First-principles data

hexagonal BN, Mg_B–Mg_B, at the measured lattice, charge -1, spin 1/2, about C1 symmetry, nucleus: Mg with 4 N at 1.89 to 2.37 Å, part of the defect, 2.0 Å from the atom with the most spin by DD-PBE0 on HSE06 geometries (remark: this charge is never the stable one; the isotropic part lacks core polarization) → isotropic HFCC of magnesium-25 5.77 MHz, anisotropic ²⁵Mg hyperfine coupling constant b (A∥ = a + 2b) -0.60 MHz
MgO (Fm-3m), Fe_Mg defect, charge +2, spin 2, about D4h symmetry, nucleus: Mg with 6 O at 2.06 to 2.16 Å, 4.25 Å from the atom with the most spin, mean of 2 alike by HSE06 (remark: the isotropic part lacks core polarization) → isotropic HFCC of magnesium-25 -0.39 MHz, anisotropic ²⁵Mg hyperfine coupling constant b (A∥ = a + 2b) -0.13 MHz
C (Fd-3m), B_C–Mg_C, charge 0, spin 1/2, about Cs symmetry, nucleus: Mg with 11 C at 1.87 to 2.59 Å and 1 B at 1.88 Å, part of the defect, 1.92 Å from the atom with the most spin by DD-PBE0 on HSE06 geometries (remark: the isotropic part lacks core polarization) → isotropic HFCC of magnesium-25 15.7 MHz, anisotropic ²⁵Mg hyperfine coupling constant b (A∥ = a + 2b) -5.73 MHz
wurtzite GaN, Be_Ga–Mg_Ga, charge -1, spin 1/2, about C1 symmetry, nucleus: Mg with 4 N at 2.01 to 2.21 Å, part of the defect, 2.21 Å from the atom with the most spin by r2SCAN on HSE06 geometries (remark: the isotropic part lacks core polarization) → isotropic HFCC of magnesium-25 3.71 MHz, anisotropic ²⁵Mg hyperfine coupling constant b (A∥ = a + 2b) -1.76 MHz
α-Al2O3 (R-3c), Mg on Al's site next to Mg on Al's site, charge -1, spin 1/2, about C1 symmetry, nucleus: Mg with 6 O at 1.95 to 2.06 Å, part of the defect, 2.02 Å from the atom with the most spin by HSE06 (remark: the isotropic part lacks core polarization) → isotropic HFCC of magnesium-25 1.89 MHz, anisotropic ²⁵Mg hyperfine coupling constant b (A∥ = a + 2b) -0.36 MHz
4H-SiC (P63mc), Mg_Si–N_C, 4H polytype, charge 0, spin 1/2, on the hexagonal site of C and the quasi-cubic site of Si, about C1 symmetry, nucleus: Mg with 3 C at 2.06 to 2.18 Å and 1 N at 2.07 Å, part of the defect, 2.18 Å from the atom with the most spin by PBEsol on HSE06 geometries (remark: the isotropic part lacks core polarization) → isotropic HFCC of magnesium-25 2.70 MHz, anisotropic ²⁵Mg hyperfine coupling constant b (A∥ = a + 2b) -2.57 MHz
cubic In2O3, Mg_In–Sn_In, charge +1, spin 1/2, on the In site with 6 O at a mean 2.18 Å and the In site with 6 O at a mean 2.19 Å, about C1 symmetry, nucleus: Mg with 6 O at 2.09 to 2.24 Å, part of the defect, 2.09 Å from the atom with the most spin by DD-PBE0 on HSE06 geometries (remark: the isotropic part lacks core polarization) → isotropic HFCC of magnesium-25 3.91 MHz, anisotropic ²⁵Mg hyperfine coupling constant b (A∥ = a + 2b) -0.24 MHz
beta-Si3N4 (P63/m), Mg_Si–Si_N, charge 0, spin 1/2, on the N site with 3 Si at a mean 1.73 Å, about Cs symmetry, nucleus: Mg with 3 N at 2.12 to 2.18 Å and 1 Si at 2.45 Å, part of the defect, 2.53 Å from the atom with the most spin by DD-PBE0 on HSE06 geometries (remark: the isotropic part lacks core polarization) → isotropic HFCC of magnesium-25 4.06 MHz, anisotropic ²⁵Mg hyperfine coupling constant b (A∥ = a + 2b) -3.41 MHz